Simulation summary

* In3SnI5 (space group P21/c): r2SCAN+rVV10 mean Bader effective charge Q<sub>B</sub> of In 0.64 e, mean Bader effective charge Q<sub>B</sub> of Sn 0.96 e, mean Bader effective charge Q<sub>B</sub> of I -0.58 e
* Rb<sub>2</sub>NpPu<sub>2</sub>Se<sub>6</sub> (space group C2/m): r2SCAN+rVV10 mean Bader effective charge Q<sub>B</sub> of Rb 0.81 e, mean Bader effective charge Q<sub>B</sub> of Np 1.90 e, mean Bader effective charge Q<sub>B</sub> of Pu 1.75 e, mean Bader effective charge Q<sub>B</sub> of Se -1.17 e
* Mg2Ga (space group P-62c): DFT-r2SCAN mean Bader effective charge Q<sub>B</sub> of Mg 1.45 e, mean Bader effective charge Q<sub>B</sub> of Ga -2.90 e
* MgZr<sub>3</sub>Ti (space group C2/m): DFT-r2SCAN mean Bader effective charge Q<sub>B</sub> of Mg 1.23 e, mean Bader effective charge Q<sub>B</sub> of Zr -0.53 e, mean Bader effective charge Q<sub>B</sub> of Ti 0.36 e
* ScNiB<sub>3</sub> (space group Cmcm): DFT-r2SCAN mean Bader effective charge Q<sub>B</sub> of Sc 1.58 e, mean Bader effective charge Q<sub>B</sub> of Ni 0.18 e, mean Bader effective charge Q<sub>B</sub> of B -0.59 e
* CaPt<sub>2</sub>Ga<sub>2</sub> (space group P4/nmm): DFT-r2SCAN mean Bader effective charge Q<sub>B</sub> of Ca 1.46 e, mean Bader effective charge Q<sub>B</sub> of Pt -1.23 e, mean Bader effective charge Q<sub>B</sub> of Ga 0.50 e
* FeNi<sub>2</sub>Al<sub>4</sub> (space group R-3m): DFT-r2SCAN mean Bader effective charge Q<sub>B</sub> of Fe -1.33 e, mean Bader effective charge Q<sub>B</sub> of Ni -2.78 e, mean Bader effective charge Q<sub>B</sub> of Al 1.72 e
* C<sub>11</sub>H<sub>13</sub>FN<sub>2</sub>O<sub>5</sub> (space group P-1): r2SCAN+rVV10 mean Bader effective charge Q<sub>B</sub> of C 0.61 e, mean Bader effective charge Q<sub>B</sub> of H 0.20 e, mean Bader effective charge Q<sub>B</sub> of O -1.19 e, mean Bader effective charge Q<sub>B</sub> of N -1.32 e, mean Bader effective charge Q<sub>B</sub> of F -0.69 e
* Mg2Rh2As (space group P4/mbm): DFT-r2SCAN mean Bader effective charge Q<sub>B</sub> of Mg 1.58 e, mean Bader effective charge Q<sub>B</sub> of Rh -1.36 e, mean Bader effective charge Q<sub>B</sub> of As -0.45 e
* Ti<sub>7</sub>Bi<sub>4</sub> (space group C2/m): DFT-r2SCAN mean Bader effective charge Q<sub>B</sub> of Ti 0.81 e, mean Bader effective charge Q<sub>B</sub> of Bi -1.41 e
* NaAgInCl<sub>6</sub> (space group P312): r2SCAN+rVV10 mean Bader effective charge Q<sub>B</sub> of Na 0.89 e, mean Bader effective charge Q<sub>B</sub> of Ag 0.85 e, mean Bader effective charge Q<sub>B</sub> of In 1.75 e, mean Bader effective charge Q<sub>B</sub> of Cl -0.58 e
* anti-ReO3-type Na<sub>3</sub>N: r2SCAN+rVV10 mean Bader effective charge Q<sub>B</sub> of Na 0.73 e, mean Bader effective charge Q<sub>B</sub> of N -2.18 e